When monoclinic Nb2Sn2PtS10 [Cm] is calculated with HSE06+D3(BJ) (remark: doubtful), the mean electron mass is 0.66 m_e. When monoclinic Bi2Ga2Pt4ZrHf3 [C2] is calculated with HSE06 hybrid DFT, the mean electron mass is 0.64 m_e. When tetragonal Pb5SSe2Te2 [I4mm] is calculated with HISS, the mean electron mass is 0.44 m_e. When monoclinic NbAlCa2O6 [P21/c] is calculated with r2SCAN meta-GGA, the mean electron mass is 1.47 m_e. When La4Al3GaO12 [P-1] is calculated with DFT (PBEsol), the mean electron mass is 0.90 m_e. When triclinic ScK3H5F [P1] is calculated with r2SCAN+rVV10, the mean electron mass is 1.09 m_e. When cubic CoNbSi [F-43m] is calculated with revTPSS, the mean electron mass is 0.22 m_e. When HBiSe2O6 [Cc] is calculated with rVV10, the mean electron mass is 1.16 m_e.